DFT results

| compound | case | theory | remark | result |
|---|---|---|---|---|
| Si(100)-(2×1), with one I on each dimer atom | etch step (*Si)2(*SiI)SiI + I2(g) → (*Si)2SiI2 + *SiI2 (I2 breaking the Si-Si dimer bond), 1.18 nm² cell | HSE06-D3(BJ)//r²SCAN+rVV10 | not checked against measurements; a ligand bridges two atoms, which the equation doesn't show; includes the strain of a crowded layer; other bonds change too | reaction energy (from the separated reactants to the product) 1.71 eV |
| SiHBr2* dissociation into SiHBr* and Br* on the Si-terminated C49-TiSi2(021) surface (a < c < b) | - | optB88-vdW//rev-vdW-DF2 | not checked against measurements | reaction energy (each species adsorbed separately) -0.53 eV |
| SiClF3* ⟶ SiClF2* + F* dissociation on the mixed Ru/Si-terminated (110) facet of RuSi (CsCl type) | - | optB88-vdW//rev-vdW-DF2 | not checked against measurements | reaction energy (each species adsorbed separately) -0.61 eV |
| surface step MoBr4* + SiI3* → MoBr3* + SiBrI3* on the silicon-terminated (110) face of Mo3Si | - | rev-vdW-DF2 | this method puts whole depositions too far uphill | reaction energy (each species adsorbed separately) -0.20 eV |
| amorphous Al2O3 with 7.2 OH per nm² | reaction O-H* + HfCp(OMe)3 → O-Hf(OMe)3* + CpH (HfCp(OMe)3 = (cyclopentadienyl)trimethoxohafnium), 1.11 nm² cell | optB88-vdW//r²SCAN+rVV10 | not checked against measurements; one patch of a glass that a learned potential made; other bonds change too; the slab has a lower form | reaction energy (from the separated reactants to the adsorbed products) -2.87 eV; reaction energy (from the separated reactants to the separated products) -2.11 eV; desorption energy of the gaseous product 0.76 eV |
| bare Mo(110) slab | reaction MoO2Cl2 → MoO2Cl* + Cl* at a full inhibitor layer of acetylacetone (enol) (bound by Hacac → C5H7O2* + ½ H2; 3.3 per nm²), less one molecule per cell,, 1.54 nm² cell | optB88-vdW//r²SCAN+rVV10 | not checked against measurements; its electronic state is in doubt | reaction energy (from the separated reactants to the adsorbed products) -2.39 eV |
| *CH3CH(CH3)NC(CH3)N → *CH3CH(CH3)NCCH3 + *N on theta-CuAl2(001) (Al-terminated) | - | rev-vdW-DF2 | not checked against measurements | reaction energy (each species adsorbed separately) 0.09 eV |
| Mo(NH2)F4* → Mo(HF)(NH)F3* on the Mo/N-terminated β-Mo2N(001) surface | - | RPBE//rev-vdW-DF2 | this method puts whole depositions too far uphill | reaction energy (each species adsorbed separately) 1.08 eV |